Computed values

According to DFT (r2SCAN), Li6O(PO4)Cl [F-43m] has a V/N of 10.6 Å3/atom.
According to r2SCAN+rVV10, rhombohedral AsTe3 [R-3m, No. 166] has a shear modulus of elasticity of 9 GPa and a Young's modulus E of 27 GPa.
At the the RPA on the bulk modulus (on r2SCAN's orbitals) level, tetragonal Sr5P2O2 [P4/mmm, No. 123] shows a B_RPA of 57.2 GPa.
According to DFT (r2SCAN), a (111)-oriented cubic Ti3InO surface [Pm-3m, No. 221] has a surface formation energy of 1.42 J/m2.
At the DFT (r2SCAN) level, the (011) surface of Gd2Ni2Al [Immm] shows a surface formation energy of 1.26 J/m2.
According to PBEsol+DMFT at 600 K with a fixed double counting, paramagnetic, tetragonal Fe2Al3 [I4/mmm, No. 139] has a band gap of the paramagnetic state from DMFT of 0.0 eV, a DMFT quasiparticle mass enhancement m*/mb of 1.47, a γ per formula unit (DMFT) of 19.4 mJ/(mol K²), a maximum root-mean-square z component of the instantaneous local moment in DMFT of 1.65 μ_B and a maximum single-axis long-lived local moment of the paramagnetic phase from DMFT of 0.33 μ_B.
At the hybrid DFT (HSE06) level, rhombohedral MgIn2N2 [R-3m, No. 166] shows a theoretical direct gap Eg^dir of 1.12 eV.
At the diffusion Monte Carlo on cohesion (with LDA's fixed nodes) level, trigonal BaMgO2 [P3121, No. 152] shows a DMC cohesive energy of 5.02 eV atom⁻¹.
At the r2SCAN+rVV10 level, a (01-12)-oriented trigonal Ba2MgH6 surface [P-3m1, No. 164] shows a surface formation energy of 0.61 J/m2.
According to r2SCAN+rVV10, monoclinic Ag2HgGeSe2S2 [C2, No. 5] has a formation energy per atom of -0.25 eV atom⁻¹.
At the DFT (r2SCAN) level, tetragonal Cr5B2P [I4/mcm, No. 140] shows a density ρ of 6.45 g/cm^3, an energy above the lowest-energy combination of other phases of 11 meV per atom, a cohesive energy (E_coh) of 4.50 eV atom⁻¹ and an electronic density of states at the Fermi level N(EF) of 0.65 per eV per atom.
At the DFT (r2SCAN) level, the (11-20) surface of LaMg2Ni9 [R-3m] shows a surface formation energy of 1.81 J/m2.
According to r2SCAN+U, monoclinic Al2VO5 [C2/c, No. 15] has a shear modulus of elasticity of 136 GPa and a Young's modulus E of 341 GPa.
According to DFT (r2SCAN), a (100)-oriented orthorhombic ZrSnO4 surface [Cmmm, No. 65] has an ionization potential of 7.68 eV.
According to hybrid DFT (HSE06), hexagonal InGaO3 has a net magnetic moment μ of 0.00 μ_B/atom.
According to DFT (r2SCAN), a (221)-oriented cubic HfZn surface [Pm-3m, No. 221] has a vacuum work function of 4.00 eV.